An S atom (in OS; bonded to O, and to Si of the surface) of reacted SOCl2 (split into OS (on Si) and 2 × Cl (on Si)) on bare Si(100), with buckled dimers (p(2×2)) (coverage 0.85 per nm²) was studied in r²SCAN on r²SCAN+rVV10 geometries (remark: other products may be lower), where its Bader effective charge of sulfur in the ground state equals -0.09 e.